Calculated properties

## HfSeTe [#156], isolated sheet, 2-layer-thick film
optB86b-vdW results
density of states N(E) averaged over approximately E_F ± 0.2 eV: 0.196 states/eV per atom

## B2 cobalt monoaluminide, (110) facet, 7.9 Å thick film
LDA results
density of states N(E) averaged over approximately E_F ± 0.2 eV: 0.652 states/eV per atom

## face-centered cubic elemental rhodium, (111) facet, 10.9 Å thick film
GGA-PBEsol results
density of states N(E) averaged over approximately E_F ± 0.2 eV: 1.532 states/eV per atom

## W₃MoSi₈ [#65], (010) facet, 3.9 Å thick film
GGA-PBE results
density of states N(E) averaged over approximately E_F ± 0.2 eV: 1.122 states/eV per atom